First-principles data

| Formula | System | Functional | Remark | one third of the trace of the optical dielectric tensor |
|---|---|---|---|---|
| (Ba, Nb) co-doped monoclinic ZrO₂ (P21/c) with 6.25% Ba and 12.5% Nb on the cation sites | 0 GPa, Zr₂₆Nb₄Ba₂O₆₄ quasirandom supercell, single configuration | HSE06 | not checked against measurements; the monoclinic phase is strongly distorted | 4.57 |